{"compound": "amorphous form of InGaZnO₄", "system": "O atom (neighbours Ga at 1.99 Å (which has 5 O), In at 2.12 Å (6 O), In at 2.19 Å (6 O), In at 2.19 Å (6 O)), quenched sample no. 6, free of defects, convolved with a 1 eV broadening function, energies calibrated on the observed peak of ZnO", "method": "r2SCAN with half a core hole", "remark": "not checked against measurements; a learned potential made the glass", "σ_peak (O K-edge absorption, 1st of 3 peaks) [Mb]": 1.20, "O K-edge absorption cross section at the 2nd of 3 peaks [Mb]": 0.92, "O K-edge XANES intensity at the top of peak 3 of 3 (as a cross section) [Mb]": 0.94}